First-principles data

With MACE-MPA-0 (machine-learned potential), we obtain for Li16Au3Cu (I4/m) an elastic stiffness constant C44 of 20.87 GPa, a highest zone-center phonon frequency of the computed cell of 372.6 cm^-1, a formation energy referenced to the I4/m phases of AuLi4 and CuLi4 of 0.117 meV atom⁻¹, a VRH Poisson's ratio of 0.321, a polycrystalline longitudinal elastic wave velocity v_l of 3.233 km/s and a polycrystalline transverse sound velocity of 1.660 km/s. With GGA-PBEsol, we obtain for FeRu2Ti3 (P4/mmm) an elastic stiffness constant C44 of 80.25 GPa and a VRH Poisson's ratio of 0.296. Calculations on Bi2SrBa2 (P-3m1) with MACE-MPA-0 (machine-learned potential) yield an elastic stiffness constant C44 of 10.63 GPa, a highest zone-center phonon frequency of the computed cell of 95.00 cm^-1, a VRH Poisson's ratio of 0.357, a polycrystalline longitudinal elastic wave velocity v_l of 2.161 km/s, a polycrystalline transverse sound velocity of 1.019 km/s and a Debye temperature derived from elastic moduli of 95.15 K. With r2SCAN meta-GGA, we obtain for RuCs2Cl4Br2 (I4/mmm) (remark: doubtful: the run may have ended in a false, metastable or unconverged electronic or spin state) an elastic stiffness constant C44 of 8.33 GPa and a highest zone-center phonon frequency of the computed cell of 336.4 cm^-1. With SevenNet-0 (machine-learned potential), we obtain for Rb4KF5 (I4/m) an elastic stiffness constant C44 of 12.18 GPa, a VRH Poisson's ratio of 0.290, a polycrystalline longitudinal elastic wave velocity v_l of 3.551 km/s, a polycrystalline transverse sound velocity of 1.931 km/s and a Debye temperature derived from elastic moduli of 226.0 K. With PET-OMat-S (machine-learned potential), we obtain for ordered Zr2Ge0.5Si0.5 (P4/mcc) an elastic stiffness constant C44 of 101.0 GPa, a VRH Poisson's ratio of 0.211, a polycrystalline longitudinal elastic wave velocity v_l of 6.037 km/s, a polycrystalline transverse sound velocity of 3.655 km/s and a Debye temperature derived from elastic moduli of 444.6 K. Calculations on Hf2Ti2BiSb (I4mm) with SevenNet-0 (machine-learned potential) yield an elastic stiffness constant C44 of 26.34 GPa and a VRH Poisson's ratio of 0.420. Calculations on AgGaS2 (silver gallium sulfide) (P3m1) with GGA-PBEsol yield an elastic stiffness constant C44 of 17.31 GPa, a VRH Poisson's ratio of 0.359, a polycrystalline longitudinal elastic wave velocity v_l of 4.779 km/s, a polycrystalline transverse sound velocity of 2.239 km/s and a Debye temperature derived from elastic moduli of 283.8 K. Experiment gives AgGaS2 (I-42d) a Poisson's ratio of 0.37 and a Debye temperature of 255 K (T -> 0 K). Calculations on NiFe3Co4 (P-6m2) with SevenNet-l3i5 (machine-learned potential) yield an elastic stiffness constant C44 of 71.12 GPa, a highest zone-center phonon frequency of the computed cell of 314.6 cm^-1, a VRH Poisson's ratio of 0.335, a polycrystalline longitudinal elastic wave velocity v_l of 5.669 km/s, a polycrystalline transverse sound velocity of 2.824 km/s and a Debye temperature derived from elastic moduli of 420.8 K. With PET-OMat-S (machine-learned potential), we obtain for ordered W2.5Mo0.5Ni (P-4m2) an elastic stiffness constant C44 of 74.28 GPa, a highest zone-center phonon frequency of the computed cell of 288.1 cm^-1, a VRH Poisson's ratio of 0.323, a polycrystalline longitudinal elastic wave velocity v_l of 5.102 km/s, a polycrystalline transverse sound velocity of 2.608 km/s and a Debye temperature derived from elastic moduli of 353.7 K. With HSE06 hybrid DFT, we obtain for KMgSbBr6 (P312) an elastic stiffness constant C44 of 4.94 GPa, a VRH Poisson's ratio of 0.314, a polycrystalline longitudinal elastic wave velocity v_l of 2.447 km/s, a polycrystalline transverse sound velocity of 1.275 km/s and a Debye temperature derived from elastic moduli of 128.9 K. Calculations on AgIn2BiTe2 (I-4m2) with GGA-PBEsol yield an elastic stiffness constant C44 of 19.44 GPa, a VRH Poisson's ratio of 0.345, a polycrystalline longitudinal elastic wave velocity v_l of 3.058 km/s, a polycrystalline transverse sound velocity of 1.487 km/s and a Debye temperature derived from elastic moduli of 152.6 K. With SevenNet-l3i5 (machine-learned potential), we obtain for Ti2TaMo3 (P3m1) an elastic stiffness constant C44 of 37.17 GPa, a VRH Poisson's ratio of 0.404, a polycrystalline longitudinal elastic wave velocity v_l of 5.054 km/s, a polycrystalline transverse sound velocity of 2.027 km/s and a Debye temperature derived from elastic moduli of 269.3 K. With MACE-MPA-0 (machine-learned potential), we obtain for ordered Cd0.8Zn0.2O (R3m) an elastic stiffness constant C44 of 15.06 GPa, a VRH Poisson's ratio of 0.405, a polycrystalline longitudinal elastic wave velocity v_l of 4.388 km/s, a polycrystalline transverse sound velocity of 1.754 km/s and a Debye temperature derived from elastic moduli of 234.4 K. With PET-OMat-S+D3(BJ) (machine-learned potential), we obtain for InGaSSe2 (R3m) an elastic stiffness constant C44 of 10.15 GPa and a VRH Poisson's ratio of 0.271. With PET-MAD-S 1.6 (machine-learned potential), we obtain for RuBaPF (P4/nmm) an elastic stiffness constant C44 of 36.64 GPa, a VRH Poisson's ratio of 0.255, a polycrystalline longitudinal elastic wave velocity v_l of 4.584 km/s, a polycrystalline transverse sound velocity of 2.628 km/s and a Debye temperature derived from elastic moduli of 322.5 K. Calculations on TaCuAg2Te4 (P-42m) with PET-OMat-S (machine-learned potential) yield an elastic stiffness constant C44 of 7.88 GPa, a VRH Poisson's ratio of 0.288, a polycrystalline longitudinal elastic wave velocity v_l of 2.307 km/s, a polycrystalline transverse sound velocity of 1.259 km/s and a Debye temperature derived from elastic moduli of 132.4 K. Calculations on ZnNiIrSr (R3m) with SevenNet-0 (machine-learned potential) yield an elastic stiffness constant C44 of 17.22 GPa, a VRH Poisson's ratio of 0.353, a polycrystalline longitudinal elastic wave velocity v_l of 3.690 km/s, a polycrystalline transverse sound velocity of 1.757 km/s and a Debye temperature derived from elastic moduli of 215.8 K. With rVV10, we obtain for InGeTe3 (P-31m) an elastic stiffness constant C44 of 8.18 GPa and a VRH Poisson's ratio of 0.290. Calculations on Bi2FeZr3Sc3 (P-62m) with PET-OMat-S (machine-learned potential) yield an elastic stiffness constant C44 of 50.16 GPa and a VRH Poisson's ratio of 0.289. Calculations on InPd12Sc3 (P4/mmm) with MACE-MPA-0 (machine-learned potential) yield an elastic stiffness constant C44 of 67.20 GPa and a VRH Poisson's ratio of 0.323. With PET-MAD-S 1.6 (machine-learned potential), we obtain for RuCaAsF (P4/nmm) an elastic stiffness constant C44 of 36.77 GPa, a VRH Poisson's ratio of 0.278, a polycrystalline longitudinal elastic wave velocity v_l of 4.960 km/s, a polycrystalline transverse sound velocity of 2.750 km/s and a Debye temperature derived from elastic moduli of 356.7 K. With PET-MAD-S 1.6 (machine-learned potential), we obtain for Mo6Ta (R-3m) an elastic stiffness constant C44 of 96.18 GPa, a VRH Poisson's ratio of 0.274, a polycrystalline longitudinal elastic wave velocity v_l of 5.175 km/s, a polycrystalline transverse sound velocity of 2.889 km/s and a Debye temperature derived from elastic moduli of 379.8 K. Calculations on stannite-type GaCuZn2S4 with PET-MAD-S 1.6+D3(BJ) (machine-learned potential) yield an elastic stiffness constant C44 of 46.28 GPa, a VRH Poisson's ratio of 0.318, a polycrystalline longitudinal elastic wave velocity v_l of 5.319 km/s, a polycrystalline transverse sound velocity of 2.746 km/s and a Debye temperature derived from elastic moduli of 344.3 K. Calculations on LaPu2B6C3 (R-3m) with PET-OMat-S (machine-learned potential) (remark: not the ground state) yield an elastic stiffness constant C44 of 91.35 GPa, a highest zone-center phonon frequency of the computed cell of 1355 cm^-1, a formation energy referenced to the R-3m phases of PuB2C and LaB2C of 5.070 meV atom⁻¹, a VRH Poisson's ratio of 0.179, a polycrystalline longitudinal elastic wave velocity v_l of 5.769 km/s and a polycrystalline transverse sound velocity of 3.606 km/s. Calculations on SiGe4C3 (I-42m) with GGA-PBEsol yield an elastic stiffness constant C44 of 135.2 GPa, a formation energy referenced to the I-42m phases of Si5C3 and Ge5C3 of 68.76 meV atom⁻¹, a VRH Poisson's ratio of 0.203, an empirically predicted hardness H_V of 16.27 GPa, a polycrystalline longitudinal elastic wave velocity v_l of 7.445 km/s and a polycrystalline transverse sound velocity of 4.542 km/s. Calculations on SrVZnF6 (P312) with GGA-PBEsol yield an elastic stiffness constant C44 of 33.56 GPa, a largest local spin magnetic moment μ_spin of 2.353 μB, a VRH Poisson's ratio of 0.362, a polycrystalline longitudinal elastic wave velocity v_l of 4.963 km/s, a polycrystalline transverse sound velocity of 2.311 km/s and a Debye temperature derived from elastic moduli of 319.0 K. Calculations on Al3AgCo2 (P4/mmm) with MACE-MPA-0 (machine-learned potential) yield an elastic stiffness constant C44 of 68.44 GPa, a VRH Poisson's ratio of 0.321, a polycrystalline longitudinal elastic wave velocity v_l of 5.981 km/s, a polycrystalline transverse sound velocity of 3.073 km/s and a Debye temperature derived from elastic moduli of 435.4 K. Calculations on AlAuTa2 (P4mm) with GGA-PBEsol yield an elastic stiffness constant C44 of 75.71 GPa. Calculations on SrAcO2I (I4mm) with SevenNet-l3i5 (machine-learned potential) yield an elastic stiffness constant C44 of 2.65 GPa and a VRH Poisson's ratio of 0.357. Calculations on SbH4Br (P4/nmm) with HSE06+D3 (remark: doubtful: the differences between the cells may be largely numerical noise or rounding) yield an elastic stiffness constant C44 of 9.32 GPa. With PET-MAD-S 1.6 (machine-learned potential), we obtain for Mg2B (P-3m1) an elastic stiffness constant C44 of 17.10 GPa, a VRH Poisson's ratio of 0.257, a polycrystalline longitudinal elastic wave velocity v_l of 7.170 km/s, a polycrystalline transverse sound velocity of 4.103 km/s and a Debye temperature derived from elastic moduli of 541.2 K.